Relaxed structures from a DFT study of the aqueous cleavage of the Ge-Ge bond of GeH(OH)2-GeH3 (a cluster model of germanium) by water (helped by NH3); 3 further explicit waters

They can include metastable forms and fragments. Learned potentials proposed many of the starting structures.

The reactants' complex (2 Ge, 17 H, 1 N and 6 O atoms, singlet), relaxed in B3LYP-D4 in a continuum of water:
26
pbc="F F F"
O -1.446 -0.851 0.377
Ge -0.015 -1.945 0.178
O 1.443 -1.026 0.775
Ge 0.279 -2.535 -2.171
O 1.294 0.047 3.264
N -1.674 0.751 -1.801
O 1.747 1.201 -0.784
O 0.007 2.863 0.513
O -1.098 1.1 2.275
H -1.558 -0.258 -0.44
H -0.192 -3.05 1.23
H 1.623 -0.238 0.201
H 0.686 -1.278 -2.959
H -1.044 -3.089 -2.731
H 1.38 -3.602 -2.3
H 1.391 -0.407 2.386
H 1.186 -0.669 3.908
H -0.738 1.055 -2.078
H -2.221 1.596 -1.626
H -2.089 0.293 -2.616
H 2.622 1.614 -0.743
H 1.135 1.845 -0.343
H -0.705 3.17 -0.068
H -0.436 2.26 1.168
H -1.279 0.372 1.629
H -0.299 0.782 2.755

The products' complex (2 Ge, 17 H, 1 N and 6 O atoms, singlet), relaxed in B3LYP-D4 in a continuum of water:
26
pbc="F F F"
O 2.644 0.959 -1.091
Ge 1.68 -0.119 0.003
O 1.119 -1.51 -0.959
Ge -1.603 -2.193 1.718
O -2.022 0.67 -0.939
N -0.182 1.195 3.018
O -0.529 -0.569 -2.931
O 1.3 1.461 -3.466
O 0.317 0.945 0.412
H 3.499 0.567 -1.332
H 2.489 -0.624 1.191
H 0.52 -1.229 -1.702
H -2.377 -0.866 1.787
H -2.25 -3.208 2.679
H -1.66 -2.744 0.283
H -1.194 0.77 -0.402
H -2.563 0.042 -0.437
H 0.148 1.036 1.424
H 0.218 0.42 3.553
H 0.173 2.058 3.436
H 0.055 0.174 -3.21
H -1.167 -0.151 -2.307
H 1.804 1.354 -2.624
H 0.913 2.348 -3.416
H -1.191 1.176 3.185
H -0.14 -1.961 2.126

An intermediate (2 Ge, 17 H, 1 N and 6 O atoms, singlet), relaxed in B3LYP-D4 in a continuum of water:
26
pbc="F F F"
O -0.182 1.798 -0.822
Ge 1.417 0.851 -0.903
O 0.793 0.066 -2.613
Ge 1.585 -1.401 0.023
O 1.927 1.633 0.878
N -1.665 -0.738 1.853
O 0.113 1.219 2.733
O -1.346 -1.484 -2.718
O -2.332 0.136 -0.694
H -0.182 2.321 -0.006
H 2.553 1.629 -1.607
H 0.768 0.732 -3.317
H 1.731 -1.399 1.559
H 2.819 -2.119 -0.567
H 0.346 -2.248 -0.334
H 2.15 2.572 0.789
H -1.224 -1.663 1.833
H -0.977 -0.028 2.216
H -1.962 -0.469 0.876
H -2.483 -0.775 2.468
H 0.83 1.393 2.042
H 0.59 0.975 3.54
H -0.514 -0.917 -2.7
H -1.063 -2.348 -2.381
H -1.589 0.79 -0.76
H -2.104 -0.527 -1.388

An intermediate (2 Ge, 17 H, 1 N and 6 O atoms, singlet), relaxed in B3LYP-D4 in a continuum of water:
26
pbc="F F F"
O -0.823 -0.109 2.183
Ge -1.506 -1.411 1.178
O -0.313 -2.757 1.008
Ge -2.532 2.279 -0.831
O 1.267 2.133 -0.926
N 0.827 -0.517 -1.874
O -1.624 -0.904 -0.533
O 1.698 0.627 1.352
O 2.169 -1.839 0.29
H 1.515 -1.078 -1.342
H -2.815 -1.868 1.811
H -0.311 -3.346 1.781
H -3.34 3.109 0.273
H -1.253 3.254 -0.781
H -3.196 3.034 -2.075
H 1.442 1.719 -0.049
H 0.37 2.512 -0.85
H 1.021 0.496 -1.706
H 0.874 -0.737 -2.872
H 0.074 0.187 1.886
H -1.987 0.033 -0.625
H -0.12 -0.73 -1.488
H 2.296 0.888 2.068
H 2.023 -0.251 1.029
H 2.901 -2.437 0.501
H 1.343 -2.288 0.593
